DFT results

Formula  System  Functional  Remark  rms EPR linewidth ΔB_rms (whole pattern, In, Ga and H hyperfine structure) [mT]  Root-mean-square width of the entire electron spin resonance spectrum arising from indium, gallium and hydrogen hyperfine interactions (neglecting the nucleus that broadens it most) [mT]  Participation ratio (PR) of the spin density as a fraction of a roughly 170-atom cell
amorphous InGaZnO4 quenched at 270 K/ps  O vacancy with one H 3.0 Å away (charge 0; as H on metal; the missing O was bonded to 1 In, 1 Ga and 1 Zn; the metals nearest to the vacant site are Zn at 1.7 Å, In at 2.1 Å, Ga at 2.5 Å, Zn at 3.2 Å and Zn at 3.5 Å)  DFT (r2SCAN)  not checked against measurements; a learned potential made the glass; this form is never the stable one in HSE06  103.5  11.4  0.046